Computed values

Crystal & Symmetry & System & Method & Remark & Result \\
\hline
amorphous mixed oxide of indium, gallium and zinc in the atomic proportions 2:1:1 & - & O atom (bonded to 1 In, 1 Ga and 1 Zn; 2.59 Å from the defect) at interstitial H (charge -1; as H on metal; nearest metals Ga at 1.8 Å, In at 2.0 Å, Zn at 2.5 Å, In at 3.1 Å and Ga at 3.2 Å) & LAK on r²SCAN geometries & such values missed their lab check; a learned potential made the glass; usually not the lowest form at this charge & ¹⁷O C_Q 3.95 MHz \\
pristine Si(100) in the p(2×2) asymmetric-dimer structure & - & one impact of a neutral 25 eV Ar atom, incident perpendicular to a 0 K slab, targeted 0.1 Å from the uppermost Si atom, undeflected path passing 0.10 Å from a top Si atom and 1.82 Å from one 1.4 Å below the top, at the instant of peak force on the projectile & r²SCAN+rVV10 on r²SCAN geometries & not checked against measurements; one trajectory, not a mean & E$_{pot}$ − E$_{pot}$(slab at rest, projectile at ∞) 9.63 eV \\
amorphous InGaZnO4 (cooled at 3 K/ps) & - & O atom (bonded to 1 In, 1 Ga and 1 Zn; 3.04 Å from the defect) at an O vacancy holding one H (charge +1; as H on metal; the missing O was bonded to 1 In, 1 Ga and 2 Zn; nearest metals Ga at 1.9 Å, Zn at 2.1 Å, Zn at 2.5 Å, In at 2.6 Å and Ga at 3.5 Å) & HSE06 on r²SCAN geometries & such values missed their lab check; a learned potential made the glass & ¹⁷O C_Q 5.74 MHz \\
single HCl molecule on a suspended graphene membrane with one hydrogen-passivated pore (ten atoms of two fused rings removed, 8 edge sites, one H per site) & - & - & RPBE-D3(0) on r²SCAN+rVV10 geometries & r2SCAN+rVV10 missed its lab check on the few such cases measured & adsorption energy E$_{ads}$ in the physisorbed state (negative when bound) -0.324 eV \\
amorphous SiO$_2$ with 4.1 OH groups/nm² & - & C atom (in a molecule with no bond to the surface; bonded to H and 2 N) of intact adsorbed imidazole, coverage 0.69 × 10¹⁴ cm⁻² & r²SCAN on r²SCAN+rVV10 geometries & one small patch, and a learned potential made the glass; the surface is metastable, as it has a lower form & ground-state q$_{Bader}$(C) 1.05 e; Bader atomic charge q(C) in the core-hole final state, hole charge counted -0.20 e; ΔN$_{Bader}$ of the adsorbate (core-hole state minus ground state, overestimates charge transfer) 0.09 \\
free-standing GaS monolayer with an Ni adatom & - & - & HSE06 hybrid DFT & such sites, shapes and spins missed their lab check & q$_{Bader}$(Ni), charge state -2 0.10 e \\
monoclinic Mo$_8$O$_{23}$ & P2/c & - & rev-vdW-DF2 & - & d$_{min}$(Mo-Mo) 3.219 angstrom; closest Mo-O contact 1.728 angstrom; d$_{min}$(O-O) 2.442 angstrom \\
uncovered (111) face of iridium & - & Si atom (in C3H9Si; bonded to 3 C, and to Ir of the surface) of the adsorbed product of the step SiHMe3 → SiMe3* + H*, coverage 0.98 × 10¹⁴ cm⁻² & PBEsol ΔSCF on r²SCAN+rVV10 geometries & its lab check passed, but had no case like this; the product may have lower forms & Si 2p3/2 binding energy (referenced to the Fermi level, calibrated to one measured line) 98.89 eV \\
a Si dangling bond (backed by three O) near the interface of SiO2 on Si(001) (model 2) & - & 2.6 Å into the amorphous SiO2 from interface 1, total charge 0, reaction: Si-H + H2O → Si-OH + H2 & r²SCAN + harmonic transition-state theory & one path at one site in one model; only H's modes are counted; no tunnelling; not checked against measurements & hydrogen-to-deuterium isotope effect on the forward reaction rate at 125 °C 4.0; hydrogen-to-deuterium isotope effect on the forward reaction rate at 400 °C 2.5 \\
amorphous mixed oxide of indium, gallium and zinc in the atomic proportions 2:3:1 & - & O atom (bonded to 2 In and 2 Ga; 2.82 Å from the defect) at interstitial H (charge -1; as a hydroxyl; nearest metals Ga at 2.4 Å, In at 2.6 Å, Ga at 2.6 Å, In at 3.0 Å and Zn at 3.1 Å) & r2SCAN meta-GGA & not checked against measurements; a learned potential made the glass; metals trap two of the electrons, and in HSE06 such forms are almost never as stable as charge +1; without the cell's charged background, about 0.2 eV higher per unit of positive charge; with the core hole its sign may differ & initial-state contribution to the O 1s binding energy shift from the average over O atoms in the defect-free film 0.04 eV; initial-state O 1s core-level binding energy shift relative to the same atom in the defect-free structure -0.27 eV \\
amorphous In-Ga-Zn oxide (In:Ga:Zn = 3:1:2) & - & Ga atom (bonded to 4 O; 2.82 Å from the defect) at interstitial H (charge +1; as a hydroxyl; nearest metals In at 2.6 Å, In at 2.7 Å, In at 2.8 Å, Ga at 2.8 Å and In at 2.9 Å) & LAK on r²SCAN geometries & such values missed their lab check; a learned potential made the glass & ⁷¹Ga QCC (C_Q) 11.6 MHz \\
Ti2AlC & P63/mmc & O trapped at a vacancy of C, O next to 6 Ti & r²SCAN+rVV10 on rescaled r²SCAN geometries & not checked against measurements & binding energy of interstitial oxygen to the vacancy excluding ZPE (positive for attraction) 3.01 eV; zero-point-corrected vacancy binding energy E$_{bind}$ of interstitial O (ZPE from r2SCAN, positive when binding is favorable) 3.00 eV \\
Ta & Im-3m & free-standing 0.67 nm thick (111) film, 7 atomic layers & PBEsol on rescaled r²SCAN geometries & not checked against measurements & excess energy with respect to bulk at 0 K 1.014 eV per atom; (E − E$_{bulk}$)/A at 0 K (A the nominal surface area) 3.05 J m-2 \\
gas-phase dissociative electron attachment e⁻ + AlCl(OMe) → Al(OMe) + Cl⁻ & - & - & CCSD(T)//ωB97X-D3(BJ) & not checked against measurements & reaction threshold energy from thermochemistry at 0 K -0.59 eV \\
isolated neutral P–Rh atom pair & - & best candidate found for the electronic ground state & scalar-relativistic r²SCAN & - & energy gap between the two lowest electronic configurations found at 0.6 Å 0.69 eV; energy gap between the two lowest electronic configurations found at 0.7 Å 0.02 eV; energy gap between the two lowest electronic configurations found at 0.8 Å 0.26 eV; energy gap between the two lowest electronic configurations found at 1 Å 0.60 eV; energy gap between the two lowest electronic configurations found at 1.1 Å 0.06 eV; energy gap between the two lowest electronic configurations found at 1.2 Å 0.44 eV \\
(Cp)* → CHCHCHCHCH* step on the Ni(111) surface & - & - & r²SCAN+rVV10//rev-vdW-DF2 & the same calculation in rev-vdW-DF2 missed its lab check & activation barrier relative to the adsorbed reactant 0.91 eV \\
CH$_2$CHCCH adsorbed on the Rh(211) surface & - & - & detailed balance with unit sticking on RPBE//rev-vdW-DF2 & the same calculation in rev-vdW-DF2 missed its lab check on binding energies & log10 of the thermal desorption rate constant k$_{des}$ in s⁻¹ at 200 °C -6.6; log10 of the thermal desorption rate constant k$_{des}$ in s⁻¹ at 300 °C -2.1; log10 of the thermal desorption rate constant k$_{des}$ in s⁻¹ at 400 °C 1.1 \\
missing oxygen atom in amorphous In-Ga-Zn oxide with In, Ga and Zn in the atomic ratio 1:3:2 & - & averaged over samples, E$_F$ at the CBM, relative to ½O$_2$ & HSE06 (relaxed in HSE06) & a learned potential made the glass; not checked against measurements & site-minimum formation energy, charge +2 2.84 eV; site-minimum formation energy, charge 0 2.54 eV \\
AlN(10-10) with one NH$_2$ on each surface Al atom and one H on each surface N atom & - & Al atom (in CH5AlN; bonded to N and C, and to 2 N of the surface) of the adsorbed product of the step N-AlMe2* + NH3 → N-AlMe(NH2)* + CH4 (earlier: AlMe3 monomer binds at N-H and loses Me as CH4), coverage 1.08 × 10¹⁴ cm⁻² & r²SCAN ΔSCF on r²SCAN+rVV10 geometries & its lab check passed, but had no case like this; its calibration, in a metal, may not carry over; the product may have lower forms & Al 2p3/2 binding energy (referenced to the vacuum level of the adsorbate-free surface, calibrated to one measured line) 77.34 eV \\
bare Ru(0001) & - & reaction [C2H5O]* + RuCp2 → C5H5* + [C2H5O]Ru(C5H5) (RuCp2 = bis(cyclopentadienyl)ruthenium) at a full inhibitor layer of ethanol (bound by EtOH → C2H5O* + ½ H2; 5.7 per nm²), less one molecule per cell,, 1.57 nm² cell, gas at 10 Pa & transition-state theory on rev-vdW-DF2//r²SCAN+rVV10 & not checked against measurements; a lower path may exist; an inhibitor lifts off the surface, over an unknown barrier; from a constrained structure, not a true saddle; the separated products may be too high; with estimated vibrations & log10(net TOF / s⁻¹) at 150 °C, without competing reactions -17.3; log10(net TOF / s⁻¹) at 250 °C, without competing reactions -14.1; log10(net TOF / s⁻¹) at 350 °C, without competing reactions -11.9 \\
amorphous indium zinc oxide (1:3 In:Zn) with one O replaced by N & - & O site, d(O–Zn) = 1.98, 2.03, 2.04 Å and d(O–In) = 2.06 Å in the defect-free cell & HSE06 hybrid DFT & a learned potential made the glass; not checked against measurements, and a related check on crystals missed; one site in one model & reaction energy ΔE for V_O (charge 0) + ½N$_2$ → filled site (charge -1) with E$_F$ at the conduction band minimum (negative if favourable) 1.17 eV; reaction energy ΔE for V_O (charge +2) + ½N$_2$ → filled site (charge -1) with E$_F$ at the conduction band minimum (negative if favourable) 1.81 eV \\
F atom elimination upon electron attachment to isolated BF$_2$(OH$_2$) yielding BF(OH$_2$)⁻ as fragments held weakly together & - & - & ωB97M-V//ωB97X-D3(BJ) & not checked against measurements & reaction threshold energy from thermochemistry at 0 K 2.62 eV \\
a 6-atom Cu cluster on bare tetragonal W2N(001), of the β-Mo2N type & - & unreacted with the surface & GGA-PBEsol & the same calculation in r2SCAN+rVV10 missed its lab check; the surface is metastable, as it has a lower form; the flat form isn't level & energy of the heaped or upright form less the flat-lying form 2.64 eV \\
monoclinic ZrO$_2$ & P2$_1$/c & substitutional Cu impurity at the Zr site, charge -2, spin 1/2, about C1 symmetry, nucleus: Cu with 4 O at 1.91 to 2.10 Å, part of the defect and with the most spin & DD-PBE0 on HSE06 geometries & transition-metal guests' couplings missed their lab check; much of the isotropic part may be the PAW potential's error; the orbital term is left out, and may be large & A$_{iso}$(⁶³Cu) -303 MHz \\
Hf$_{0.5}$Zr$_{0.5}$O$_2$, tetragonal, S.G. P42/nmc & - & epitaxial constraint: polar phase (111), biaxial strain -3%, orientation of lowest energy for this phase, 1 SQS, Hf$_{16}$Zr$_{16}$O$_{64}$ & DFT-LDA & not checked against measurements; the tetragonal cell is distorted, and is tetragonal only on average & shortest pseudocubic lattice parameter 5.066 angstrom; middle pseudocubic lattice parameter 5.089 angstrom; longest pseudocubic lattice constant 5.262 angstrom \\
W & Im-3m & freestanding 2.24 nm (110) film, 10 ML, T = 300 K, I ∥ [1-1-1] & r2SCAN meta-GGA & not checked against measurements & ballistic conductance per unit width for a Fermi level shift of -0.2 eV 26.1 G₀/nm; ballistic conductance per unit width for a Fermi level shift of -0.1 eV 26.5 G₀/nm; ballistic conductance per unit width for a Fermi level shift of +0.1 eV 29.1 G₀/nm; ballistic conductance per unit width for a Fermi level shift of +0.2 eV 31.6 G₀/nm \\
yttrium-doped wurtzite Zn$_{0.67}$Mg$_{0.33}$O (4.17% of the cation sites) with 2.08% compensating cation vacancies & - & stress-free, Zn$_{29}$Mg$_{16}$Y$_2$O$_{48}$ SQS supercell, one configuration & DFT-LDA & the same calculation in r2SCAN+rVV10 missed its lab check & ε$_∞$,⊥ 3.94; ε$_∞$ parallel to c 4.02 \\
baddeleyite-type HfO$_2$ & - & substitutional Ru impurity at the Hf site, spin-polarized, total moment 0 μB at charge state -2 and 1 μB at charge state -3 & HISS & a lower electronic state was found; one charge is never the lowest (negative U); from an extrapolated curve; such values missed their lab check & E$_{rel}$ (q = -3, from the q = -2 geometry) 2.05 eV \\
the reaction AlH3Cl* → AlH2Cl* + H* on Al-terminated Al3Ta(110) & - & - & r²SCAN+rVV10//rev-vdW-DF2 & the same calculation in rev-vdW-DF2 missed its lab check & activation barrier relative to the adsorbed reactant 0.22 eV \\
the aqueous cleavage of the Si-C bond of Si(OH)3-CH2Cl (a cluster model of a low-k film, as made or after a plasma) by HF2⁻ & - & 3 further explicit waters, etchant at 1 mol/L, associative path & DLPNO-CCSD(T)/CBS//B3LYP-D4 plus ωB97M-V/SMD solvation & this method missed its lab check & ΔG(separated reactants → reactant complex) at 25 °C 10.1 kJ/mol; free energy of TS1 (Si–F formation with H transfer) relative to the isolated reactants at 25 °C 51.6 kJ/mol; Gibbs free energy of the intermediate (adduct) relative to the separated reactants at 25 °C 32.1 kJ/mol; ΔG(25 °C) for separated reactants → TS2 (3 H transfers accompanying Si–C cleavage) 130.4 kJ/mol; G(product complex) − G(separated reactants) at 25 °C -95.3 kJ/mol \\
EtOH adsorbed on bare β-Ga2O3(010) & - & coverage 0.73 per nm², intact & RPBE-D3//r²SCAN+rVV10 & the surface is metastable, as it has a lower form & adsorption energy E$_{ads}$ (negative = exothermic) -1.59 eV \\
Nb⁻ + SH channel in DEA to Nb(SH) in the gas phase & - & - & ωB97M-V//ωB97X-D3(BJ) & not checked against measurements; an atom's spin-orbit lowering may be too small & reaction threshold energy from thermochemistry at 0 K 2.81 eV \\